{"formula": "TiNiSi", "sg": "F-43m, #216", "case": "ion: He, by: interstitial", "xc": "the learned potential PET-MAD (on structures that it relaxed and DFT didn't)", "He interstitial migration energy E_m (machine learning interatomic potential) [eV]": 2.84, "3D migration barrier of interstitial He (machine-learning potential) [eV]": 2.84}